DFT results

Formula; Method; Magnitude of the imaginary vibrational frequency at the first-order saddle point [cm^-1]; TS O-H bond distance (cleaving bond) [Å]; TS Al-O bond distance (cleaving bond) [Å]; Forming O-H bond length in the transition state [Å]; Forming Al-O bond length in the transition state [Å]
gas-phase reaction Al(OEt)3 + H2O → Al(OH)(OEt)2 + EtOH; PBE0-D3(BJ); 1008; 1.198; 1.827; 1.247; 1.858